DFT results

Formula & Space group & System & Theory & Work function [eV] \\
\hline
Ac1 Ba1 Cu4 (311) surface & C2/m, #12 & - & r²SCAN & 2.75 \\
Re1 Si4 V1 (100) surface & P2_1/m, #11 & - & r²SCAN & 5.04 \\
Co5 Fe1 Ti2 (112) surface & P4/mmm, #123 & - & r²SCAN & 4.43 \\
Ba2 Nb1 O4 (001) surface & I4/mmm, #139 & - & r2SCAN+rVV10 & 2.43 \\
Fe4 N3 (112) surface & I4/mmm, #139 & - & r²SCAN & 5.80 \\
Y1 Zr2 (21-30) surface & P6/mmm, #191 & - & r²SCAN & 3.56 \\
NiPb2Bi2 & P4bm & (100) surface, no spin & r²SCAN & 3.92 \\
C4 Sc1 Ta4 (001) surface & I4/m, #87 & - & r²SCAN & 3.55 \\